{"formula": "PtS", "sg": "R3m", "xc": "HSE06", "calculated bandgap energy [eV]": 0.0, "experiment": "PtS (tetragonal, B17, P42/mmc): optical gap 0.8 eV (polycrystal)"}